| compound | system | functional | remark | log10 of the uptake rate on TiN(100) over that on Al2O3 (150 °C) | log10 of the uptake rate on TiN(100) over that on Al2O3 (250 °C) | log10 of the uptake rate on TiN(100) over that on Al2O3 (350 °C) |
|---|---|---|---|---|---|---|
| bare TiN(100) versus amorphous Al2O3 with 7.2 OH per nm² | initial uptake of dicarbonyl(methylcyclopentadienyl)(nitrosyl)molybdenum with no inhibitor, precursor at 10 Pa | transition-state theory on r2SCAN+rVV10 (no better than guessing on published processes) | this method missed its lab check on sticking probabilities; first steps on ideal surfaces, not a film's selectivity; one patch of a glass that a learned potential made; the slab has a lower form; this approach missed its lab check on selectivity; uptake on TiN(100) may be too high | 8.9 | 8.4 | 8.0 |